First-principles data

r2SCAN gives RbTiBr3 [P63/mmc] (remark: doubtful: it includes the strain energy of another functional's geometry) a heat of formation of -1.7 eV per atom.

r2SCAN predicts that CrNi5C2N2 [Cm] (at 3 GPa) has a V/N of 9 A^3/atom.

r2SCAN gives PbZn2SnSe4 [Pmmm] (cell parameters taken from PbZn2SnS4) a DOS within ~0.2 eV of E_F of 0.183 states/eV per atom.

PBEsol predicts that LiCa2AlSe4 [I-4] has a min. optical phonon freq. at Γ (imag. as negative) of 61.14 cm⁻¹, an average electronic part of the relative permittivity of 4.591, a polarization-averaged long-wavelength refractive index of 2.143 and a Δn (n_e − n_o) of -0.007.

r2SCAN gives CoPt3Al12 [P4/mmm] (-2.25% biaxial (001) strain at constant perpendicular cell length) a DOS within ~0.4 eV of E_F of 0.375 states/eV per atom and a mean biaxial stress (tension positive) of -8.765 GPa.

HSE06 gives C4H14Br2CoN2O6 [P21/c] a maximum site-projected spin moment of 2.708 μB.

r2SCAN predicts that K2H4CoTe2O10 [P-1] has a net magnetization of 0.1 μB/atom.

HSE12s predicts that C2MgN2Se2 [P21/c] (1.5 GPa) has a calculated E_g of 3.9 eV.

HSE06 gives PbZn4S2Te3 [Cm] an average Pb-site bond length (4 nearest neighbors) of 2.968 Å.

BEEF-vdW predicts that BaRu2Ge2 [Fddd] has a V/N of 22 A^3/atom.

MS2 gives TaSi3C2Ge2 [P-4m2] (remark: doubtful) a DOS within ~0.2 eV of E_F of 0.335 states/eV per atom.

rVV10 gives C6H4FNO2 [P-1] (at 1.5 GPa) a m_e* of 2.05 m₀.

r2SCAN gives La2YCu3O6 [C2/m] (+3% biaxial (001) strain at constant perpendicular cell length) (remark: doubtful) a hole conductivity effective mass (directional harmonic mean) of 2.034 m₀.

PBEsol predicts that LiNbRhTl [F-43m] has a V/N of 16 A^3/atom.

LDA predicts that stannite Cu2HgGeS4 [I-42m] (-3% biaxial (110) strain at constant perpendicular cell length) has a calculated minimum direct energy gap of 0.345 eV. As measured, unstrained Cu2HgGeS4 (high-temperature orthorhombic, Pmn21) has a band gap of 1.6 eV.

r2SCAN predicts that anatase-type ZrO2 [I41/amd] has a ρ of 4.741 g/cm³, a mean NN distance of 2.074 Å, an a of 4.015 Å, a length of lattice vector c of 10.71 Å and a minimum pair distance r_min around Zr sites of 2.074 Å. In experiments on ZrO2 (phase not stated), the density is 6.1 g/cm³ (ceramic, approximate value).